{"compound": "YOsGe", "space_group": "Pnma", "method": "Meep, on r²SCAN", "contrast for dense lines and spaces on the mask [%]": 96.0, "two-pitch best-focus delta of the mask [nm]": 6.0}
{"compound": "yttrium osmium germanide Y2Os3Ge5", "space_group": "#15", "method": "Meep, on r²SCAN", "contrast for dense lines and spaces on the mask [%]": 94.6, "two-pitch best-focus delta of the mask [nm]": 5.7}
{"compound": "LaIr3SiB", "space_group": "#187", "method": "Meep, on r²SCAN", "contrast for dense lines and spaces on the mask [%]": 98.6, "two-pitch best-focus delta of the mask [nm]": 6.2}
{"compound": "Bi", "space_group": "C2/m", "method": "Meep, on r²SCAN", "contrast for dense lines and spaces on the mask [%]": 93.7, "two-pitch best-focus delta of the mask [nm]": 14.8}